First-principles data

When the AgIn (1 0 0) surface [P21/m] (slab thickness = 9.7 Å) is calculated with DFT-PBEsol, the calculated band gap is 0.00 eV. When a neutral In vacancy in BaRuIn3 [Pm-3m] (40 atoms per supercell, pure elements as reference) is calculated with PET-OMAD-S (machine-learned potential), the formation energy is 1.97 eV.